{"compound": "C18H16Cl2N4O2S2", "space_group": "P-1", "method": "r2SCAN+rVV10", "convex hull distance ΔE_hull [meV/atom]": 242, "cohesive energy [eV/atom]": 4.92, "ρ_calc [g cm⁻³]": 1.65}
{"compound": "MgMn₂Au₈", "space_group": "C2/m", "method": "r²SCAN", "magnitude of e²qQ/h at the Mn site [MHz]": 5.64, "position of the highest-frequency peak in the manganese NQR spectrum [MHz]": 1.53}
{"compound": "La₂Mg₆Ag₃", "space_group": "P6̄2m", "method": "r²SCAN", "magnetization [T]": 0.020, "spin polarisation at the Fermi level [%]": -7}
{"compound": "CaPdTe", "space_group": "P6₃mc", "method": "r²SCAN", "absorptive part of the interband relative permittivity at 3 eV": 13, "absorptive part of the interband relative permittivity at 5 eV": 5.6}